Simulation summary

According to HSE06 on r2SCAN geometries, an O atom (bonded to 2 Ga and 1 Zn; 3.94 Å from the defect) at an O vacancy holding two H (charge 0; as two H on metals; the missing O was bonded to 1 In, 1 Ga and 1 Zn; nearest metals Ga at 2.2 Å, Zn at 2.2 Å, In at 2.3 Å, Zn at 3.3 Å and Zn at 3.5 Å) in amorphous phase of In-Ga-Zn-O with 1:3:6 cation stoichiometry (remark: such values missed their lab check; a learned potential made the glass) has an electric quadrupole coupling constant C_Q of the O-17 nucleus of 5.97 MHz. At the PBE0-D3(BJ)//ωB97X-D3(BJ) level, gaseous TiPhCl3 (name: trichloro(phenyl)titanium) (remark: not checked against measurements) shows a vertical IP of 9.41 eV, an adiabatic ionization potential of 8.99 eV, a vertical EA of 1.99 eV, an electron affinity (adiabatic) of 2.43 eV and a vertical detachment energy of the anion of 2.80 eV. According to ωB97M-V//r2SCAN+rVV10, the reaction O-MoO2Cl* + H2O → O-MoO2(OH)* + HCl (co-reactant's ligand exchange; following O-H* + MoO2Cl2 → O-MoO2Cl* + HCl; the grafted Mo is bonded to two O of the surface) on hydroxylated monoclinic HfO₂(1̄11) surface with terminal and bridging OH densities of 2.3 and 2.3 nm⁻², respectively (1.31 nm² slab cell) (remark: r2SCAN+rVV10 missed its lab check on barriers; a higher saddle may lie on the way; the barrier may be largely the molecule's release from another site) has an activation energy from the adsorbed state of 1.81 eV, a relative energy of the transition state (zero = separated reactants) of 0.39 eV and an activation energy of the reverse reaction starting from the adsorbed products of 0.41 eV. According to DLPNO-CCSD(T)/CBS//B3LYP-D4 plus ωB97M-V/SMD solvation with no outer waters, the aqueous [PtCl₂(OH)₃(H₂O)]⁻/[PtCl₂(OH)(H₂O)]⁻ redox couple (reduction consumes 2 H⁺ and 2 e⁻ and releases 2 H₂O) (remark: the same calculation in ωB97M-V/SMD missed its lab check; the method's mean absolute error on like measurements is 0.29 V) has a standard electrode potential vs SHE of 1.15 V. According to DFT-PBEsol, off-center Cl_Hf in Hf₂Si (dihafnium silicide) in I4/mcm (remark: not checked against measurements) has a formation energy above that of the most favorable Cl site, at the Hf-rich extreme where the formation energy of a native defect falls to zero of 5.23 eV, a formation energy above that of the most favorable Cl site, at the Si-rich extreme where the formation energy of a native defect falls to zero of 0.00 eV and a ΔEf relative to the most stable Cl site (midpoint chemical potentials) of 2.20 eV. At the DFT-PBEsol level, Hf5Pd9P7 in Amm2 (r2SCAN structure, axes a < c < b) shows a ρλ along the a axis at constant λ of 46.4 ×10⁻¹⁶ Ω m², a ρλ along the b axis at constant λ of 107 ×10⁻¹⁶ Ω m², a product of bulk resistivity and electron mean free path for current along c, with constant mean free path of 44.7 ×10⁻¹⁶ Ω m² and a resistivity scaling figure of merit ρλ (constant-λ approximation, from orientation-averaged σ) of 56.2 ×10⁻¹⁶ Ω m². According to PBEsol ΔSCF on r2SCAN+rVV10 geometries, an N atom (bonded to H, C and N) of intact adsorbed benzotriazole on clean (100) surface of TiN (adsorption density 0.86 nm⁻²) (remark: not checked against measurements) has a core-level N 1s binding-energy shift (relative to N bonded to H, C and N in gaseous benzotriazole, after adding the adsorbate-free surface's work function) of -2.82 eV. At the transition-state theory on rev-vdW-DF2//r2SCAN+rVV10 (no better than guessing on published processes) level, the initial uptake of tetrakis(dimethylamido)zirconium with no inhibitor on bare Cu(111) versus amorphous HfO2 with 6.7 OH per nm² (precursor at 10 Pa) (remark: this method missed its lab check on sticking probabilities; first steps on ideal surfaces, not a film's selectivity; one patch of a glass that a learned potential made; this approach missed its lab check on selectivity; uptake on Cu(111) may be too high; uptake on HfO2 may be too high) shows a log10 of the ratio of the uptake rate on Cu(111) to that on HfO₂ at 150 °C of -0.1, a log10 of the ratio of the uptake rate on Cu(111) to that on HfO₂ at 250 °C of -1.1 and a log10 of the ratio of the uptake rate on Cu(111) to that on HfO₂ at 350 °C of -2.2. According to DFT (r2SCAN), the Ti_Al–P_Al defect pair in Al (aluminum) in Fm3̄m (4.66 Å pair in a 108-site cell, parent sites 4.88 Å apart, 2 host atoms common to both first shells) has a relaxation volume difference ΔΩ_rel (pair minus sum of isolated defects) of 0.8 Å³, a max. displacement of a matrix atom of 0.04 Å, a partial charge on titanium from Bader analysis of 0.92 e, a minimum Ti-Al distance of 2.79 Å, a displacement of Ti from the ideal lattice site of 0.03 Å and a partial charge on phosphorus from Bader analysis of -1.95 e. According to B2GP-PLYP-D3(BJ)//ωB97X-D3(BJ), the gas-phase ion-pair formation e⁻ + As(SiMe3)Cl2 → As(SiMe3)Cl⁺ (rearranged) + Cl⁻ + e⁻ (remark: not checked against measurements) has a thermochemical reaction threshold ΔE(0 K) of 7.45 eV. At the r2SCAN+rVV10 level, the reaction O-H* + Hf(NMe2)4 → O-Hf(NMe2)3* + HNMe2 (first ligand exchange) on amorphous InGaZnO₄ with 6.9×10¹⁴ OH/cm² (1.16 nm² slab cell) (remark: this method missed its lab check on barriers; a barrierless path may exist; a higher saddle may lie on the way; a lower path may exist; a more strongly bound state lies off this path; one patch of a glass that a learned potential made) shows an activation energy from the adsorbed state of 0.71 eV. According to rev-vdW-DF2, solid Cr(CO)6 (molecular crystal, space group Pnma, 4 formula units per primitive cell) has a density of 1.871 g cm⁻³, a shortest lattice parameter of 6.209 Å, a median of the three unit-cell edge lengths of 10.933 Å, a longest lattice parameter of 11.510 Å and a frequency of the lowest optical mode at the Γ point of 38 cm⁻¹. According to HSE06-D3(BJ)//r2SCAN+rVV10, bis(acetylacetonato)dioxomolybdenum adsorbed on a full inhibitor layer of acetic acid (bound by AcOH + NH2* → C2H3O2* + NH3; 4.3 per nm²), less one molecule per cell, on amorphous Si3N4 with 4.3 NH2 and 4.3 NH per nm² (1.16 nm² cell) (remark: not checked against measurements; crowded by its periodic images; one patch of a glass that a learned potential made; the slab has a lower form) has an E_ads of the molecule (negative = bound) of -1.14 eV. According to DFT-PBEsol, antipolar orthorhombic Pbca Hf₀.₅Zr₀.₅O₂ (on a (001) polar-phase template at -2% epitaxial strain, in its own energetically favored orientation, one Hf₁₆Zr₁₆O₆₄ quasirandom configuration) (remark: not checked against measurements) has a shortest edge length of the pseudo-cubic unit cell of 4.934 Å, a second-longest pseudocubic lattice parameter of 5.137 Å and a longest cell edge in the pseudocubic setting of 5.238 Å. According to B3LYP-D4/C-PCM, the first transition state in the aqueous cleavage of the Si-O bond of Si(NHSiH3)2(OH)-OSiH3 (a cluster model of silicon oxynitride) by F⁻ (3 further explicit waters, etchant at 1 mol/L, associative path; at this point: Si-F forms) has a Si-O bond distance (bond to the leaving group) of 1.665 Å, an imaginary-mode frequency νi (magnitude) of 84 cm⁻¹, a length of the forming Si–F bond of 2.457 Å and an angle of the bond being formed to the leaving-group bond of 178 degrees. According to BEEF-vdW on rescaled rev-vdW-DF2 geometries, a tetragonal MoSi₂(112) slab with one atom of its terminating Si plane replaced by P (remark: the same calculation in rev-vdW-DF2 missed its lab check on pure metals) has a ΔE for host + PH₃(g) → host with P in place of one Si + 3/2 H₂(g) + Si(s) of -0.54 eV and a segregation energy E_seg with respect to the same type of site at a depth of 4.4 Å (negative if this site is favoured) of -0.44 eV.